At the HSE06-D3(BJ)//r2SCAN+rVV10 level, the reaction phenol → OPh* + H* (by O-H scission, opening one of the surface's Si-O bonds) on a-SiO₂ with a surface OH coverage of 4.1 per nm² (1.45 nm² cell) (remark: r2SCAN+rVV10 missed its lab check on barriers; a lower path may exist; one patch of a glass that a learned potential made; the adsorbed and transition states count from slightly different forms of the surface; the slab has a lower form) shows an Ea from the adsorbed state of 1.71 eV. At the r2SCAN+rVV10 level, the reaction Si2H6(g) → Si2H5* + H* (dissociative adsorption) at the two atoms of the upper terrace's last dimer (bare Si and bare Si) on clean Si(001)-2×1 with rebonded SB steps (4.73 nm² cell) (remark: this method missed its lab check on barriers; the steps were kept buckled, though a level form with spins is lower in some methods) shows an activation barrier from the adsorbed state of 0.34 eV, a transition-state energy relative to the separated reactants of -0.29 eV, an Ea,rev of 2.05 eV and an overall energy barrier (largest rise from any state to a later one) of 0.34 eV.